DFT results

formula	system	functional	remark	⁶⁷Zn C_Q [MHz]
amorphous InGaZnO4	Zn atom (bonded to 4 O; 2.91 Å from the defect) at an O vacancy holding one H (charge -1; as H on metal; the missing O was bonded to 1 Ga and 2 Zn; nearest metals Zn at 1.9 Å, Ga at 2.0 Å, Zn at 2.1 Å, Ga at 2.6 Å and Zn at 2.9 Å)	LAK on r2SCAN geometries	such values missed their lab check; a learned potential made the glass; metals trap two of the electrons, and in HSE06 such forms are almost never as stable as charge +1; includes a lasting rearrangement of the glass	-9.2